DFT results

We ran PBE on the (11-20) surface plane of trigonal MoSiC2 (P3m1, #156) (9.4 Å film) and found that its specific surface energy is 1.89 J m-2. When a Mn-for-Al substitution (site 1 of 2) in monoclinic InGa3Al2N6 (Cm, #8) (16.7% Mn) is calculated with r²SCAN+rVV10, the M_tot per cell is 4 μ_B and the maximum local spin moment is 3.245 μ_B. We ran WC on C substituting for N (next to 3 Ge and 1 Zr) in Zr3Ge3N8 (R-3m) (1 in 16) (remark: doubtful: it includes the strain energy of another functional's geometry) and found that its substitutional energy is 3.37 eV. When the (110) surface plane of D03-ordered Fe3Al (6.0 Å film) is calculated with PBEsol, the electron work function is 4.84 eV. When Na4Mg4SbP3 (Cm) is calculated with BLYP, the conduction-band effective mass is 0.13 m_0. We ran LDA on an atomically thin sheet of monoclinic Mo4SSe7 (Cm, #8) (1 layer) (remark: doubtful) and found that its EA is 4.11 eV. When orthorhombic AuHg3O2 (Pmma, #51) is calculated with PBE+D3(BJ), the lattice constant a is 6.511 Å, the lattice parameter b is 7.191 Å, the lattice parameter c is 4.862 Å, the crystallographic density Dx is 12.12 g/cc, the average nearest-neighbor distance ⟨dNN⟩ is 2.203 Å and the average bond length from O to its 2 closest atoms is 2.079 Å. We ran r2SCAN on trigonal Li4Fe4S4Te3Se (P3m1, #156) (remark: doubtful: it includes the strain energy of another functional's geometry) and found that its E_mix (ref. LiFeSSe and LiFeSTe, both P3m1) is -3.482 meV atom⁻¹. We ran PBE on a neutral Al-site vacancy in orthorhombic In3AlP3Sb (Amm2, #38) (32-atom cell, from the pure elements) and found that its formation enthalpy is 3.22 eV. We ran r2SCAN on orthorhombic Be3PAs (Pmm2, #25) and found that its average volume per atom is 13.9 Å³ per atom. We ran PBE+D3(BJ) on monoclinic BiSb3Te6 (Cm, #8) and found that its lattice constant a is 20.11 Å, its lattice parameter b is 4.301 Å, its lattice parameter c is 7.457 Å, its crystallographic density Dx is 6.951 g/cc, its average nearest-neighbor distance ⟨dNN⟩ is 3.036 Å and its conventional-cell β is 97.03 degrees. We ran PBEsol on a neutral interstitial B atom in tetragonal Ni2TlS2 (I4/mmm, #139) (25-atom cell) and found that its density of states within about 0.4 eV of the Fermi energy is 0.750 states/eV per atom.